crystal & space group & functional & remark & result \\
\hline
C$_3$N$_2$OTi$_6$ & No. 12 & r²SCAN & metallic, and in good metals electrons carry most of the heat & ratio of bulk to shear moduli (K/G) 1.39; P-wave velocity V$_P$ 10.1 km s⁻¹; shear wave velocity 6.10 km s⁻¹; average sound velocity 6.75 km s⁻¹; characteristic Debye temperature Θ 937 K; minimum lattice contribution to the thermal conductivity 2.7 W/(m·K) \\
LaCr2C2 & Fddd & r²SCAN & - & absorptive part ε$_2$ of the interband dielectric function averaged from 800 to 2500 nm 30 \\